Mg15 N24 P8 Re1 in No. 1; TM; maximum spin magnetic moment on a single atom 1.987 μB
Nb1 Pd1 Ta1 in No. 129, neutral vacancy on the Nb sublattice (VNb), relative to the pure elements, supercell of 24 atoms; HSE06 (remark: doubtful: it includes the strain energy of another functional's geometry); defect formation enthalpy ΔH_f 3.53 eV
Au2Sb in P63/mmc, Sn substituting for Sb, 1 in 8; PBEsol+D3(BJ) (remark: doubtful: it includes the strain energy of another functional's geometry); substitution energy E_sub -0.50 eV
Co2 Cu1 Ti2(100) surface in No. 127, thickness t = 6.7 Å; PET-OMat-S (machine-learned potential); surface energy γ 1.97 J/m²
As1 B1 Ba1 Ir2(100) surface in No. 107, thickness t = 7.9 Å; r2SCAN; mean nearest-neighbour distance 2.365 angstrom; separation of the film's two opposite outermost atomic planes 7.003 angstrom; shortest interatomic distance d_min 2.004 angstrom
Ti3V3Pt2 in R32; MACE-MPA-0 (machine-learned potential); isotropic shear modulus μ (Hill approximation) 70.93 GPa; VRH Young's modulus 185.5 GPa; highest zone-center phonon frequency of the computed cell 257.3 1/cm; Ti₃Pt–V₃Pt mixing energy (Pm-3n endmembers as reference) 14.84 meV atom⁻¹; Hill-averaged Poisson ratio 0.308; longitudinal wave speed c_L in a polycrystal 5.188 km/s
Ga3 Nb4 Ta1 in No. 15, neutral vacancy on the Nb sublattice (VNb), relative to the pure elements, supercell of 32 atoms; r2SCAN; defect formation enthalpy ΔH_f 3.04 eV
Al1 Ba4 Ga1 O2 Sr2 in No. 139; SevenNet-l3i5 (machine-learned potential); Debye temperature from elastic wave velocities 195.9 K
O8 Pd5 in No. 216; HSE06; formation enthalpy -0.14 eV/atom
Co4 Cu1 Ni1 Pt4 in No. 8; PET-OMat-S (machine-learned potential); bulk modulus 200 GPa
Y6Ni6Al2Ga in Immm; PBEsol; DOS within ~0.4 eV of E_F 0.785 states/eV per atom; Y₂Ni₂Ga–Y₂Ni₂Al mixing energy (Immm endmembers as reference) -0.230 meV atom⁻¹
As3 Ga5 P1 Sb1(11-20) surface in No. 160, thickness t = 8.1 Å; GAM; CBM depth below vacuum 3.72 eV
Ir1 Pt8(110) surface in No. 139, thickness t = 11.7 Å; vdW-DF2 (remark: doubtful: it includes the strain energy of another functional's geometry); surface energy γ 1.31 J/m²
Au1 Pt1(10-10) surface in No. 194, thickness t = 14.5 Å; PBEsol; surface energy γ 1.27 J/m²
Mo2 Nb1 Re1 S8 in No. 25, Se incorporated on the S sublattice (SeS) (next to 1 Mo and 2 Re), 1-in-16 replacement; r2SCAN+D3(BJ) (remark: doubtful: the cells may differ in a second way, such as a distortion that only some of them made, so their differences needn't come from the stated change); substitution energy E_sub 0.34 eV
N1 Si1 Zr3 in No. 63; PBEsol; lowest optical-branch frequency at the BZ center (negative for an imaginary mode) 128.2 1/cm